According to transition-state theory on rev-vdW-DF2//r2SCAN+rVV10 (no better than guessing on published processes), the initial uptake of RuO4 after the inhibitor benzenethiol (100 Pa; a layer with a one-molecule gap in each cell wherever it stays) on TiN(100) (bare) vs. a-Si3N4 (NH2: 4.3 nm⁻², NH: 4.3 nm⁻²) (precursor at 10 Pa) (remark: this method missed its lab check on sticking probabilities; first steps on ideal surfaces, not a film's selectivity; one patch of a glass that a learned potential made; the slab has a lower form; this approach missed its lab check on selectivity; uptake on TiN(100) is rough) has a lg of the uptake rate on TiN(100) relative to that on Si3N4, at 150 °C of 9.5 and a lg of the uptake rate on TiN(100) relative to that on Si3N4, at 250 °C of 9.0.
At the HISS level, an O vacancy with added N near the interface of orthorhombic Hf0.5Zr0.5O2(100) on amorphous SiO2 (0.7 Å into the orthorhombic Hf0.5Zr0.5O2 from interface 1) (remark: one site in one model; not checked against measurements) shows a N binding energy at fixed charge state q = 0 (free-atom reference, positive = bound) of 5.97 eV and a binding energy (positive if bound) relative to a free N atom (Fermi level at the CBM of orthorhombic Hf0.5Zr0.5O2) of 8.80 eV.
At the optB88-vdW on rev-vdW-DF2 geometries level, an ordered monolayer of the phosphonic acid C6H6F9O3P (R-PO(OH)2 → RPO3H* + H*, R = 1H,1H,2H,2H-perfluorohexyl, H* on a surface anion) on adsorbate-free monoclinic HfO2(-111) surface (3.44 molecules per nm², 3 per cell) (remark: this kind of calculation missed its lab check; such changes were mostly too negative) shows a ΔΦ (vacuum level shift, no band bending) of 0.08 eV.
According to a collision-limit estimate on ωB97M(2)//PBE0-D3(BJ), the gas-phase reaction AlMe2Cl → AlMe2 + Cl (remark: not checked against measurements) has a maximum possible log10 k∞ at 200 °C, k∞ in s⁻¹ of -40.2, a maximum possible log10 k∞ at 300 °C, k∞ in s⁻¹ of -30.3 and a maximum possible log10 k∞ at 400 °C, k∞ in s⁻¹ of -23.3.
At the rev-vdW-DF2//r2SCAN+rVV10 level, an inhibitor layer of imidazole (bound by imidazole → C3H3N2* + H*, opening a bond of the surface) on NH2/NH-terminated amorphous Si3N4 (4.3 NH2/nm², 4.3 NH/nm²) (1.16 nm² cell) (remark: r2SCAN+rVV10 missed its lab check on layers' densities and losses; one patch of a glass that a learned potential made; sensitive to the site; the slab has a lower form; this layer may not form) shows a differential reaction energy per molecule between coverages of 0 and 0.9 nm⁻² of -1.15 eV.
At the ωB97M-V/SMD//B3LYP-D4 with no outer waters level, the [BOF3]²⁻ anion in water (tetrahedral, singlet) shows a WBO(B–F) of 0.61 and a Wiberg bond order between B and the oxo ligand of 1.22.
At the transition-state theory on ωB97M-V//r2SCAN+rVV10 level, the reaction O-H* + HfCl4 → O-HfCl3* + HCl at a full inhibitor layer of tris(dimethylamino)(methyl)silane (bound by SiMe(NMe2)3 + H* → SiC5H15N2* + C2H7N; 1.4 per nm²), less one molecule per cell, on a-SiO2 with an OH site density of 4.1 sites/nm² (1.45 nm² cell, gas at 10 Pa) (remark: not checked against measurements; one patch of a glass that a learned potential made; the slab has a lower form; with estimated vibrations) shows an activation energy for reaction out of the adsorbed state from the Arrhenius equation at 250 °C of 0.73 eV, a decadic logarithm of the rate coefficient in s⁻¹ for reaction out of the adsorbed state at 250 °C of 6.1, a log10(k_−1/s⁻¹) for the reverse step at 250 °C of 8.8, an Arrhenius-form activation energy for release of the gaseous product from the surface at 250 °C of 0.42 eV, a lg(k_des/s⁻¹) for gaseous product desorption, T = 250 °C of 11.5 and a log10 of the fraction of impinging molecules that react at 250 °C of 0.0.
At the r2SCAN+rVV10 level, Mo at the coincidence interface between Ru(0001) and bilayer graphene (one solute atom per 0.82 nm², matched at 13:16 surface cells, rotated by 13.9°, graphene strained by -1% and -1%) (remark: the same calculation in r2SCAN missed its lab check; an idealized interface, with no sites tried inside the graphene) shows a Rice-Wang strengthening energy per solute atom (positive = strengthening, negative = embrittling), solute remaining on the Ru surface of 0.04 eV and a change in work of separation per area for cleavage that leaves the solute on ruthenium of 0.01 J/m2.